First-principles data

| Formula | Symmetry | System | Functional | Theoretical lowest direct band-gap energy E_dir [eV] |
|---|---|---|---|---|
| InAlSe2 | C2/c | (010) surface, 12.1 Å film | r²SCAN+rVV10 | 0.856 |
| KTlCl2 | R3m, no. 160 | (11-20) slab, slab thickness = 6.5 Å | r²SCAN+SOC | 3.921 |
| AgOF | - | (010) film, approximately 10 Å thick, indexed in the ordered unit cell, with Au on the outermost Ag sites | hybrid DFT (HSE06) | 0.797 |
| BaMgS2 | - | (001) film, about 9 Å thick (on the ordered crystal's own axes) | hybrid DFT (HSE06) | 3.174 |